DFT results

1. epsilon-TiH2 (I4/mmm): the RPA on formation and cohesion (on PBE's orbitals) formation energy by the RPA -0.45 eV per atom, cohesive energy by the RPA 3.49 eV per atom; vs experiment: formation enthalpy -144.3 kJ/mol (298.15 K); TiH2 (phase not stated): cohesive energy 3.59 eV per atom